Calculated properties

| compound | symmetry | theory | remark | average electron effective mass [m₀] |
|---|---|---|---|---|
| F2 H1 K3 | P-3m1 | LAK | - | 0.55 |
| Ag1 Al1 Ga1 Li1 S4 | I-4 | LDA | - | 0.27 |
| Hf1 Mg4 O8 Sn1 | F-43m | PBEsol | - | 0.32 |
| Ba1 O8 V2 Zr1 | P-3m1 | PBEsol | - | 1.07 |
| Ag1 Na1 S1 | P6_3/mmc | r2SCAN | - | 0.09 |
| B1 Ga3 P4 | Pmm2 | r2SCAN | doubtful | 0.39 |
| Mg1 Te5 Zn4 | I-4m2 | LDA | - | 0.10 |
| As1 Li1 Sr1 | P-6m2 | HISS+SOC | - | 0.69 |
| CaCdO2 | Pnma | r2SCAN | - | 0.30 |
| Bi1 I6 K1 Sr1 | P312 | PBEsol | - | 0.95 |
| Br2 I1 O1 Ta1 | C2/m | PBEsol | doubtful | 2.91 |
| Ag1 Be4 Li1 Na2 Sb4 | C2/m | PBEsol | - | 0.38 |
| LiNbO3-type MgTiO3 | - | TPSS | - | 1.82 |
| O16 Sc5 Sr4 Y3 | Pm | r2SCAN | - | 0.87 |
| Cs2 Ga1 In1 Se4 | C2 | r²SCAN+D4 | - | 0.31 |
| Al2 Au2 S3 Se1 | Cm | PBEsol | - | 0.40 |